crystal  space group  case  functional  remark  surface energy [J/m²]
Ca2Au2Pb(201) slab  #127  -  PBE  -  0.6
Ra3SiO(100) slab  #62  -  r²SCAN+rVV10  -  0.5
rock salt ThGe(100) slab  -  -  r²SCAN+rVV10  -  1.1
BaPtGe3(103) slab  #107  -  r²SCAN+rVV10  -  1.0
Pr2MgNi2  P4/mbm  (100) surface, no spin  r2SCAN  -  1.1
Pb2SnO6(0001) slab  #162  -  r²SCAN+rVV10  -  0.2
Ca2PrMg4Ge4  Immm  (011) surface  r2SCAN  -  0.7
Zr2Ga  I4/mcm  (112) surface  r2SCAN  -  1.8
Nb4PtSiSb2(101) slab  #140  -  r2SCAN  perhaps lowered by a distortion  1.2
LuAu2In(111) slab  #225  -  r2SCAN  -  1.1
CsThNi4Ge4(001) slab  #123  -  r²SCAN+rVV10  -  0.5
NbPtSi(001) slab  #62  -  r2SCAN  -  2.3
La2OsZn  Fm-3m  (110) surface  r²SCAN+rVV10  -  1.0
Sr3BiN  Pm-3m  (211) surface  r²SCAN+rVV10  -  0.9
ScRuH  Pmma  (100) surface  r2SCAN  -  2.2
LT-LiCoO2(311) slab  -  spin polarization neglected  r2SCAN  may be polar  2.2
tetragonal WSi2(101) slab  #139  -  PBE  -  2.1
InCl(102) slab  #129  -  r²SCAN+rVV10  -  0.2
KPdGe(001) slab  #12  -  r²SCAN+rVV10  -  0.2
NaPdH(111) slab  #123  -  r2SCAN  -  0.4
SnP  I4mm  (101) surface  r²SCAN+rVV10  -  0.6
CuPO4(110) slab  #15  -  r²SCAN+rVV10  may be polar  1.1
PdPtAg  Imm2  (012) surface  r2SCAN  -  1.4
CsIr2P2(001) slab  #139  -  r²SCAN+rVV10  -  0.5
KPt2Si(01-13) slab  #164  -  r2SCAN  -  0.7
Ba2SrPd2  R-3  (21-31) surface  r2SCAN  -  0.5
half-Heusler LuPdBi(110) slab  #216  -  r²SCAN+rVV10  -  1.3
MgRh3H4(111) slab  #221  -  r²SCAN+rVV10  -  1.4
MgCu2  Fd-3m  (100) surface  PBE  -  1.3
Sr2Pd2Al(100) slab  #43  -  r2SCAN  -  0.8
MgPt2Sb(111) slab  #225  terminated at a different atomic plane  r2SCAN  perhaps lowered by a distortion  0.7
NaReN2(11-20) slab  #160  -  r2SCAN  -  2.6